Calculated properties

Task: estimate the B2GP-PLYP-D3(BJ)//ωB97X-D3(BJ) result for Cl⁻ production by DEA to gas-phase ReCl5 with ReCl4 as the neutral fragment (remark: not checked against measurements).
Answer: thermodynamic threshold energy at 0 K -0.71 eV

Q: What does RPBE//rev-vdW-DF2 give for the reaction CH2NH2* → CH2NH* + H* on Si-terminated PtSi(011) (axes b < a < c) (remark: not checked against measurements)?
A: The reaction energy with each species adsorbed separately is -0.46 eV.